First-principles data

According to DFT (r2SCAN), an extra Al atom in amorphous sp²-bonded BN (charge +1, mean over cells' lowest sites) (remark: this method missed its lab check; the glass is a bond-switching model) has a NN distance around Al of 1.83 angstrom.
At the DFT (r2SCAN) level, Al replacing Si at the 90° Lomer dislocation in silicon (space group Fd-3m, No. 227) (Burgers vector 1/2⟨110⟩, line along ⟨110⟩, glide plane (001), core structure: 5/7 ring, one defect per 15.4 Å of line) (remark: the crystal between the cell's cores is strongly sheared) shows a distance between aluminum and its closest atom in the bulk, charge -1 of 2.41 angstrom and a net charge on the aluminum atom from Löwdin population analysis, for the bulk defect with total charge -1 of 0.04 e.
According to DFT (r2SCAN), ordinary-density a-SiO2 from a bond-switching model, with one extra Al atom (net charge 0, mean of per-cell minimum-energy sites) (remark: this method missed its lab check; the glass is a bond-switching model) has a NN distance around Al of 1.71 angstrom.
According to DFT (r2SCAN), an extra Al atom in H-free amorphous silicon oxycarbide with 9% C (net charge +3, mean of per-cell minimum-energy sites) (remark: this method missed its lab check; the glass is a bond-switching model) has a NN distance around Al of 1.73 angstrom.
According to DFT (r2SCAN), interstitial Al in amorphous Ga2O3 (net charge +3, mean of per-cell minimum-energy sites) (remark: this method missed its lab check; a learned potential made the glass) has a NN distance around Al of 1.77 angstrom.
According to DFT (r2SCAN), Al on Si's site at the Si core of the basal 30° Shockley partial in SiC (space group P63mc) (4H polytype, Burgers vector 1/3⟨1-100⟩, line along ⟨11-20⟩, glide plane (0001), core structure: glide set, with its core atoms paired along the line, one defect per 12.3 Å of line) has a distance between aluminum and its closest atom in the bulk, charge -1 of 1.97 angstrom and a net charge on the aluminum atom from Löwdin population analysis, for the bulk defect with total charge -1 of 0.83 e.
At the DFT (r2SCAN) level, Al substituting for Zr at the I2 intrinsic stacking fault on (0001) in zirconium (space group P63/mmc, No. 194) shows a d_min(Al–X) at the site nearest the fault plane, X = any neighboring atom of 3.115 angstrom, a dNN(Al) far from the fault of 3.103 angstrom and a relaxation volume far from the fault of -9.1 Å³.